* TiGaAl (P-6m2): DFT-HSE06 (remark: doubtful: it includes the strain energy of another functional's geometry) formation energy -0.32 eV/atom
* Pt2B (P4/mmm): DFT (LDA) volume 12.6 Å³/atom
* monoclinic KSc$_2$NbO$_6$ (C2/m, #12): r²SCAN+D3(BJ) mean electronic relative permittivity 4.271, long-wavelength refractive index (mean over directions) 2.067
* tetragonal BaCa$_3$Zn$_2$ (P4mm, #99): PET-OMat-S (machine-learned potential) elastic constant C44 13.48 GPa, Poisson's ratio (Hill average) 0.223, longitudinal speed of sound in a polycrystal 3.463 km/s, transverse speed of sound in a polycrystal 2.068 km/s, elastic Debye temperature 211.4 K